Within DFT-r2SCAN, orthorhombic GeLa₄Sn₉ (No. 38) is found to have a cell volume per atom of 28.0 Å³ per atom.
Within r2SCAN linear response, orthorhombic Cu₂O₃Sr (No. 65) is found to have a spin-wave bandwidth (linear response) of 424 meV, a paramagnetic Curie temperature θp from linear-response theory of -304 K and a magnon velocity from linear response of 223.5 km/s.